Crystal, Case, Functional, Remark, Transition-state energy referenced to the vapor-phase reactant [eV]
reaction Rh(acac)(cod)* → Rh(acac)* + cod* on Rh(211) precovered with 11.2 B per nm², "1.78 nm² cell, acac: acetylacetonate, cod: 1,5-cyclooctadiene", optB88-vdW//rev-vdW-DF2, "the same calculation in rev-vdW-DF2 missed its lab check on clean surfaces' barriers; the barrier may be far too high, as the path may not begin at the reactant's lowest pose; DFT didn't follow the whole path", -2.28
CH3CH(CH3)OH* dissociation to CH3C(CH3)OH* and H* on the Ir(111) surface with 1.9 preadsorbed EtCp ligands per nm², slab area 1.61 × 10⁻¹⁴ cm² per cell, rev-vdW-DF2, this method missed its lab check on clean surfaces' barriers; any barrier to entering the layer is left out, 0.10
reaction Mo((CH3)3CN)2(N(CH3)2)2* → Mo(CH3C(CH2)(CH3)N)((CH3)3CN)(N(CH3)2)2* + H* on Mo(321) precovered with 3.0 N(CH3)2 per nm², slab area 1.67 × 10⁻¹⁴ cm² per cell, r²SCAN+rVV10//rev-vdW-DF2, the same calculation in rev-vdW-DF2 missed its lab check on clean surfaces' barriers; any barrier to entering the layer is left out; the top lies below the separated reactants or products, -0.79